## C7H6AgF3N4O3S (P21, no. 4), (101) slab, outermost layer H, subsurface F (out of CNHF), CNH (out of CNHF) and 2 C, from the bulk band edges
DFT-HSE06 results
ionization energy: 6.12 eV